DFT results

formula	case	theory	remark	result
HBr adsorption complex on clean Pt(111)	coverage 0.94 per nm², reacted: split into Br (on Pt) and H (on Pt), 1 Br-H bond opened	vdW-DF2	-	min. d(H–Pt), adsorbate H to surface Pt 1.56 Å
amorphous In-Ga-Zn oxide (In:Ga:Zn = 5:1:6)	In atom (bonded to 6 O; 3.47 Å from the defect) at an O vacancy (charge +2; the missing O was bonded to 1 In and 3 Zn; nearest metals Zn at 1.8 Å, Zn at 2.4 Å, Zn at 2.5 Å, Zn at 2.9 Å and In at 3.2 Å)	LAK on r²SCAN geometries	such values missed their lab check, which had only other elements; a learned potential made the glass	nuclear quadrupole interaction constant C_Q(¹¹⁵In) 157 MHz
a free-standing (11-20) film of 5 cation layers cut from wurtzite (P63mc) GaN	bare	r²SCAN on r²SCAN+rVV10 geometries	not checked against measurements	surface energy per unit area (mean of both faces) 1.97 J/m^2; E − E$_{bulk}$(wurtzite, P63mc) 704.0 meV per cation; absolute vacuum-level difference between the two surfaces 0.00 eV
product complex for the gas-phase abstraction reaction MoOCl$_4$ + CH$_3$ → MoOCl$_3$ + CH$_3$Cl	spin multiplicity 2	ωB97M-V//ωB97X-D3(BJ)	not checked against measurements	enthalpy at 298 K with respect to the infinitely separated reactants -223.2 kJ/mol
glassy HfSiO$_4$	one triplet O2 molecule, one simulation cell's bottleneck, Hf1Si5O6 ring, centered 1.89 Å from the closest atom of the pristine glass, closest contact O···O = 2.37 Å	rev-vdW-DF2 on r²SCAN+rVV10 geometries	not checked against measurements; a learned potential made the glass; the search can miss sites where the gas takes an electron or reacts	permeation barrier (highest point on the lowest-barrier path through the glass, relative to the free gas) 1.50 eV; diffusion energy barrier ΔE$_{diff}$ (top of the easiest pathway through the glass, with the lowest-energy site as zero) 1.53 eV
amorphous InGaZnO4 of low density (5.24 g/cm³)	10 non-hydroxyl O atoms (those within 4 Å of the defect) at interstitial H (charge +1; as a hydroxyl; nearest metals In at 2.6 Å, In at 2.6 Å, In at 2.9 Å, Ga at 3.1 Å and In at 3.1 Å)	r²SCAN	not checked against measurements; a learned potential made the glass; without the cell's charged background, about 0.2 eV higher per unit of positive charge	mean O 1s binding energy shift in the initial-state approximation, relative to the same atoms without the defect 0.11 eV
hydroxylated wurtzite ZnO(0001), with 5.6 bridging OH per nm²	surface O atom (bonded to H and 3 Zn; level with the surface's top heavy atom; one of 6 alike)	r²SCAN ΔSCF on r²SCAN+rVV10 geometries	the slab has an unscreened polarization field; the slab's own field lowers the top's lines by roughly 0.2 eV against the substrate's	XPS chemical shift of O 1s from the substrate component 1.36 eV; initial-state component of the O 1s binding energy shift with respect to the substrate line 0.35 eV
hydroxylated α-cristobalite SiO$_2$(101) (single silanols, 4.9 OH/nm²)	C atom (in C4H10AlO4; bonded to 3 H and C; one of 2 alike) of the adsorbed product of the step O-AlMe(OiPr)* + O3 → O-AlMe(OCMe2-OOOH)* (earlier: AlMe2(OiPr) monomer binds at O-H and loses Me as CH4), surface coverage 0.61 nm⁻²	HSE06 ΔSCF on r²SCAN+rVV10 geometries	its lab check passed, but had no case like this; the product may have lower forms	E$_B$(C 1s) (adsorbate-free surface E$_{vac}$ = 0, calibrated to one experimental line) 290.36 eV
non-crystalline Al$_2$O$_3$ with 7.2 surface OH groups per square nanometer	MoCl5 adsorbed on a full inhibitor layer of methanesulfonic acid (bound by MeSO3H + OH* → CH3SO3* + H2O; 3.6 per nm²), less one molecule per cell,, cell footprint 1.11 nm², gas pressure set to 10 Pa	transition-state theory on optB88-vdW//r²SCAN+rVV10	not checked against measurements; one patch of a glass that a learned potential made; the adsorbed precursor has a lower state, perhaps behind a barrier; the slab has a lower form; with estimated vibrations	log10 of the equilibrium fractional coverage of the molecular (non-dissociated) precursor state at 400 °C, ignoring its reactions -4.3
surface reaction CH$_3$CH(CH$_3$)OH_ads → CH$_3$CH(CH$_2$)OH_ads + H_ads on single-crystal Ni(111)	-	r²SCAN+rVV10//rev-vdW-DF2	the same calculation in rev-vdW-DF2 missed its lab check	activation energy from the adsorbed reactant 0.83 eV; transition-state energy referenced to the vapor-phase reactant -0.08 eV
H2 adsorbed on Ru(0001) precovered with 1.9 dmpd per nm²	1.59 nm² cell, dmpd: 2,4-dimethylpentadienyl	r²SCAN+rVV10//rev-vdW-DF2	the same calculation in rev-vdW-DF2 missed its lab check on clean surfaces; an adsorbed state may be short-lived	adsorption energy (negative values indicate binding) -0.33 eV
fluorine incorporated in place of oxygen in an amorphous oxide of In, Ga and Zn in the atomic ratio 4:1:1	O site, original bond lengths 2.02 Å (Zn) and 2.16, 2.16, 2.39 Å (In), Fermi energy at the CBM, relative to ½F$_2$ and ½O$_2$	r²SCAN	a learned potential made the glass; not checked against measurements; one site in one model	energy of formation for charge state +1 -1.48 eV